Simulation summary

Crystal & System & Functional & Remark & Fermi-level-independent charge state in the band gap of amorphous In$_2$O$_3$ [e] \\
\hline
an O vacancy with added 2 H near the interface of amorphous HfO2 on amorphous In2O3 & 0.6 Å into the amorphous In2O3 from interface 1 & HISS & one site in one model; shallow levels aren't counted; the passivant doesn't stay bonded at the defect; includes a wider rearrangement of the stack & 4 \\